Calculated properties

PET-OMat-S (machine-learned potential) predicts that Ca2 Co1 Ni3 P4 (space group P-4m2, no. 115) has an E_f of -0.81 eV per atom.
HSE06 predicts that Co1 Ge1 Mn2 (space group F-43m, no. 216) has a computed VBM–CBM gap of 0.00 eV.
HSE06 gives MnGa2Al6 (space group P-62m) (P-62m order with 0% unlike pairs) a computed VBM–CBM gap of 0.00 eV.
r2SCAN predicts that C₁₂H₄N₂Te₂ (space group P-1, no. 2) has a computed VBM–CBM gap of 0.61 eV.
LDA gives Au5 Co4 In1 (space group P4/mmm, no. 123) (remark: doubtful: it includes the strain energy of another functional's geometry) an E_f of 0.25 eV per atom.
LDA predicts that Mg3ZnO4 (space group Pmmm) (+2% biaxial strain in the (100) plane) has an elastic strain energy of 8.694 meV atom⁻¹ and a mean biaxial stress (tension positive) of 7.291 GPa.
TPSSh predicts that MgHgTe2 (space group Pmn21) (+1.5% uniaxial strain along [010]) has a computed VBM–CBM gap of 1.26 eV.
r2SCAN predicts that Al2 Au2 C3 (space group R3m, no. 160) (at 3 gigapascals) has a relative volume variation of -2.094 %.
PBEsol predicts that YAgSSe (space group P21) has a volume per atom of 22.2 A^3/atom.
GW (G₀W₀@r2SCAN) gives I1 Na1 O2 Sr2 (space group R-3m, no. 166) (lattice fixed to that of Sr₂AgO₂I) a computed smallest valence-to-conduction band gap at the same k-point of 3.496 eV.
PBEsol predicts that Cu1 Ru1 Sr2 Zn6 (space group C2/m, no. 12) has an E_f of -0.11 eV per atom.
r2SCAN+rVV10 predicts that Al2 S1 Se2 (space group P-3m1, no. 164) has an isotropic shear modulus μ (Hill approximation) of 18.74 GPa, a Hill Young's modulus E_H of 48.80 GPa, a single-crystal elastic constant C11 of 130.5 GPa, a single-crystal elastic constant C12 of 58.82 GPa and a single-crystal elastic constant C13 of 8.58 GPa.